{"formula": "HfTa3C2", "sg": "P63/mmc, No. 194", "case": "V_Ta (q = 0) center (6-fold site), 48 atoms per supercell, pure elements as reference", "xc": "GGA-PBEsol", "formation enthalpy [eV]": 5.3}
{"formula": "Yb2FeS4 thiospinel", "case": "V_Fe (q = 0) center, 28 atoms per supercell, pure elements as reference", "xc": "GGA-PBEsol", "remark": "doubtful", "formation enthalpy [eV]": 2.5}
{"formula": "Zn3Al", "sg": "P4/mmm", "case": "neutral Zn vacancy (next to 4 Al and 8 Zn), 32-atom cell, Al-rich", "xc": "SOGGA", "remark": "doubtful", "formation enthalpy [eV]": 0.6}
{"formula": "InGa5P2As4", "sg": "Pmm2", "case": "neutral As vacancy (site 4 of 4), 24-atom cell, from the pure elements", "xc": "HSE", "remark": "doubtful: it includes the strain energy of another functional's geometry", "formation enthalpy [eV]": 2.9}
{"formula": "BaLa2Se3", "sg": "P-3m1, No. 164", "case": "Ba_La (q = 0) center, 24 atoms per supercell, pure elements as reference", "xc": "PET-MAD-S 1.6 (machine-learned potential)", "formation enthalpy [eV]": 0.1}
{"formula": "Y3Fe2Co6Ni", "sg": "C2/m, No. 12", "case": "V_Fe (q = 0) center, 36 atoms per supercell, pure elements as reference", "xc": "SevenNet-0 (machine-learned potential)", "formation enthalpy [eV]": 1.1}
{"formula": "Na2CaSnBr6", "sg": "R3", "case": "neutral H interstitial, 30-atom cell, from the pure elements", "xc": "LAK", "remark": "doubtful: it includes the strain energy of another functional's geometry", "formation enthalpy [eV]": 1.8}
{"formula": "Y8Si5As", "sg": "I-4", "case": "neutral As-on-Si antisite (site 1 of 2), 28-atom cell, from the pure elements", "xc": "HSE", "remark": "doubtful: it includes the strain energy of another functional's geometry", "formation enthalpy [eV]": -1.4}
{"formula": "Au3Ag2In3", "sg": "C2/m, No. 12", "case": "Ag_i (q = 0) center, 24 atoms per supercell, pure elements as reference", "xc": "OFR2", "remark": "doubtful: it includes the strain energy of another functional's geometry", "formation enthalpy [eV]": 0.5}
{"formula": "TiVInC", "sg": "P-3m1, No. 164", "case": "v_V (q = 0) center, 32 atoms per supercell, pure elements as reference", "xc": "r²SCAN", "formation enthalpy [eV]": 2.9}
{"formula": "Pd2AgZn", "sg": "Fm-3m, No. 225", "case": "Ag_Pd (q = 0) center, 32 atoms per supercell, pure elements as reference", "xc": "GGA-PBEsol", "formation enthalpy [eV]": 0.7}
{"formula": "SrAuAs", "sg": "P-6m2, No. 187", "case": "O_i (q = 0) center, 36 atoms per supercell, pure elements as reference", "xc": "GGA-PBEsol", "formation enthalpy [eV]": -2.4}
{"formula": "AuSbTe2", "sg": "Cmmm, No. 65", "case": "Te_Sb (q = 0) center, 32 atoms per supercell, pure elements as reference", "xc": "GGA-PBEsol", "formation enthalpy [eV]": 0.0}
{"formula": "Sr3Ni4Ge4", "sg": "I-43m, No. 217", "case": "V_Sr (q = 0) center, 33 atoms per supercell, pure elements as reference", "xc": "HSE", "remark": "doubtful: it includes the strain energy of another functional's geometry", "formation enthalpy [eV]": 2.1}
{"formula": "In5GaP4As2", "sg": "P3m1", "case": "neutral As-on-P antisite (site 1 of 4), 36-atom cell, from the pure elements", "xc": "MS0", "remark": "doubtful: it includes the strain energy of another functional's geometry", "formation enthalpy [eV]": 0.0}
{"formula": "Ba6Ag5Ga", "sg": "C2/m, No. 12", "case": "V_Ag (q = 0) center (site 3 of 3), 24 atoms per supercell, pure elements as reference", "xc": "HSE", "remark": "doubtful: it includes the strain energy of another functional's geometry", "formation enthalpy [eV]": 0.5}
{"formula": "PdAg3", "sg": "P63/mmc, No. 194", "case": "V_Pd (q = 0) center, Pd-rich case, periodic cell with 24 atoms", "xc": "HSE", "remark": "doubtful: it includes the strain energy of another functional's geometry", "formation enthalpy [eV]": 1.1}
{"formula": "Ga3Al2B3P8", "sg": "P222, No. 16", "case": "V_B (q = 0) center (site 3 of 3), 32 atoms per supercell, pure elements as reference", "xc": "GGA-PBEsol", "formation enthalpy [eV]": 2.7}
{"formula": "KNa2PO3S", "sg": "Cm, No. 8", "case": "S_P (q = 0) center, 32 atoms per supercell, pure elements as reference", "xc": "r²SCAN", "formation enthalpy [eV]": 5.0}
{"formula": "TaSn2", "sg": "P3112, No. 151", "case": "O_i (q = 0) center, Ta-rich case, periodic cell with 27 atoms", "xc": "MACE-MPA-0 (machine-learned potential)", "formation enthalpy [eV]": -1.8}
{"formula": "Ba2PdSe", "sg": "R-3m, No. 166", "case": "V_Pd (q = 0) center, 28 atoms per supercell, pure elements as reference", "xc": "HSE", "remark": "doubtful: it includes the strain energy of another functional's geometry", "formation enthalpy [eV]": 1.1}
{"formula": "PtPd2Te3Se3", "sg": "P3m1", "case": "neutral Pd vacancy (site 1 of 2), 36-atom cell, from the pure elements", "xc": "r²SCAN", "formation enthalpy [eV]": 2.2}
{"formula": "Ag7Cu", "sg": "I4/mmm, No. 139", "case": "O_i (q = 0) center, Ag-rich case, periodic cell with 32 atoms", "xc": "SevenNet-0 (machine-learned potential)", "formation enthalpy [eV]": 0.0}
{"formula": "Y3ScO6", "sg": "Cmc21", "case": "neutral Y-on-Sc antisite, 40-atom cell, from the pure elements", "xc": "MACE-MPA-0 (machine-learned potential)", "formation enthalpy [eV]": 0.4}